Simulation summary

According to PBE, Cs<sub>3</sub>BO<sub>3</sub> (space group Cc) (NM calculation) has a formation energy from the elements of -1.84 eV atom⁻¹. At the r2SCAN level, Ra<sub>3</sub>AsAt<sub>3</sub> (space group Pmmm) shows a formation energy from the elements of -1.60 eV atom⁻¹. According to r2SCAN, the molybdenum nitride MoN (space group R3m) (NM calculation) has a formation energy from the elements of -0.44 eV atom⁻¹. Experimentally, MoN (phase not stated) has a formation enthalpy of -17 kcal/mol. According to HSE06+D3, Mg<sub>2</sub>SeBr<sub>2</sub> (space group R-3m) has a formation energy from the elements of -1.60 eV atom⁻¹. At the r2SCAN level, Cs13Fe2O5 (space group P2) shows a formation energy from the elements of -0.88 eV atom⁻¹. According to r²SCAN+rVV10, Si<sub>3</sub>O<sub>5</sub>(OH)<sub>2</sub> (space group C2/c) has a formation energy from the elements of -2.54 eV atom⁻¹. At the r²SCAN+rVV10 level, CsCaSb (space group P63/mmc) shows a formation energy from the elements of -0.80 eV atom⁻¹. According to HSE06, the thallium tantalum tungsten oxide TlTaWO<sub>6</sub> (space group Ima2) has a formation energy from the elements of -2.29 eV atom⁻¹. At the r²SCAN+U+rVV10 level, the barium vanadium chloride BaVCl<sub>3</sub> (space group P2<sub>1</sub>/m) shows a formation energy from the elements of -1.94 eV atom⁻¹. At the r²SCAN+U level, the strontium iron oxide Sr<sub>2</sub>Fe<sub>2</sub>O<sub>5</sub> (space group I4/mmm) shows a formation energy from the elements of -1.60 eV atom⁻¹. Experimentally, Sr2Fe2O5 (Ima2) has a formation enthalpy of -509.6 kcal/mol, or -2.455 eV/atom (298 K). According to r2SCAN, the cesium lithium fluoride CsLiF<sub>2</sub> (space group C2/c) has a formation energy from the elements of -3.01 eV atom⁻¹. At the r²SCAN+rVV10 level, ZrMnSbN (space group P4/nmm) shows a formation energy from the elements of -0.90 eV atom⁻¹. According to r2SCAN, intermetallic FeCoPt (space group I4mm) has a formation energy from the elements of -0.20 eV atom⁻¹. At the r2SCAN level, double perovskite Sr<sub>2</sub>CuWO<sub>6</sub> shows a formation energy from the elements of -2.50 eV atom⁻¹. According to HSEsol, GaBS<sub>3</sub> (space group Cc) has a formation energy from the elements of -0.58 eV atom⁻¹. At the r²SCAN+U level, Co₂NaO₄ (space group Pmma) shows a formation energy from the elements of -1.31 eV atom⁻¹.